Computed values

[collision theory for hard spheres 5 Å across] gas-phase oxidative addition Ir(EtCp)(CO) + H2 → IrH2(EtCp)(CO) (remark: not checked against measurements; no saddle was found, and the real rate may be far lower; needs a change of spin, so may be far slower; may be far slower at low pressure): log10 of an upper bound on the rate constant in cm³ molecule⁻¹ s⁻¹ (100 °C, singlet path, high-pressure limit) = -8.8, log10 of an upper bound on the rate constant in cm³ molecule⁻¹ s⁻¹ (200 °C, singlet path, high-pressure limit) = -8.8, log10 of an upper bound on the rate constant in cm³ molecule⁻¹ s⁻¹ (300 °C, singlet path, high-pressure limit) = -8.7, log10 of an upper bound on the rate constant in cm³ molecule⁻¹ s⁻¹ (400 °C, singlet path, high-pressure limit) = -8.7
[collision-limit rate theory on PW6B95-D3(BJ)//ωB97X-D3(BJ)] gas-phase protolysis Co(tmeda)Cl2 + N2H4 → Co(NH2NH)(tmeda)Cl + HCl, tmeda: tetramethylethylenediamine (remark: the same calculation in ωB97M-V missed its lab check on rates; no saddle was found, and the real rate may be far lower): log10 of an upper bound on the rate constant in cm³ molecule⁻¹ s⁻¹ (100 °C, high-pressure limit) = -27.9, log10 of an upper bound on the rate constant in cm³ molecule⁻¹ s⁻¹ (200 °C, high-pressure limit) = -24.1, log10 of an upper bound on the rate constant in cm³ molecule⁻¹ s⁻¹ (300 °C, high-pressure limit) = -21.6, log10 of an upper bound on the rate constant in cm³ molecule⁻¹ s⁻¹ (400 °C, high-pressure limit) = -19.8
[collision theory for hard spheres 5 Å across] homogeneous gas reaction ScBr3 + SiH2 → Sc(SiH2Br)Br2 (bond insertion) (remark: not checked against measurements; no saddle was found, and the real rate may be far lower; may be far slower at low pressure): log10 of an upper bound on the rate constant in cm³ molecule⁻¹ s⁻¹ (100 °C, high-pressure limit) = -9.4, log10 of an upper bound on the rate constant in cm³ molecule⁻¹ s⁻¹ (200 °C, high-pressure limit) = -9.3, log10 of an upper bound on the rate constant in cm³ molecule⁻¹ s⁻¹ (300 °C, high-pressure limit) = -9.3, log10 of an upper bound on the rate constant in cm³ molecule⁻¹ s⁻¹ (400 °C, high-pressure limit) = -9.2
[collision theory for hard spheres 5 Å across] gas-phase abstraction NbH3Cp2 + OH → NbH2Cp2 + H2O (remark: not checked against measurements; no saddle was found, and the real rate may be far lower): log10 of an upper bound on the rate constant in cm³ molecule⁻¹ s⁻¹ (100 °C, high-pressure limit) = -9.3, log10 of an upper bound on the rate constant in cm³ molecule⁻¹ s⁻¹ (200 °C, high-pressure limit) = -9.2, log10 of an upper bound on the rate constant in cm³ molecule⁻¹ s⁻¹ (300 °C, high-pressure limit) = -9.2, log10 of an upper bound on the rate constant in cm³ molecule⁻¹ s⁻¹ (400 °C, high-pressure limit) = -9.1